Calculated properties

## aqueous conversion of [ZnF3(H2O)2]⁻ (trigonal bipyramidal, singlet) to [ZnF3(H2O)]⁻ (tetrahedral, singlet), water gained or lost referenced to the liquid
PBE0-D3(BJ)/SMD//B3LYP-D4 with no outer waters results
remark: not checked against measurements
standard Gibbs energy change at 25 °C: -14.2 kJ/mol